Compound	Space group	Theory	Result
Cr3CoB3	Cmcm	r²SCAN	principal component of the electric field gradient at the cobalt site 0.84 ×10²¹ V/m²; cobalt electric field gradient (EFG) asymmetry parameter 0.67; Co quadrupolar coupling constant CQ (absolute value) 8.49 MHz; highest nuclear quadrupole resonance frequency of cobalt 1.73 MHz
SrZn2InSn	I4mm	r²SCAN	formation energy per atom -0.4 eV/atom